Simulation summary

Eu(PF6)Br in R3m / r²SCAN+U, with Eu²⁺ and U = 5 eV / position of the lowest unoccupied 4f level (r2SCAN+U) 12.1 eV / position of the highest occupied 4f level (r2SCAN+U) 1.3 eV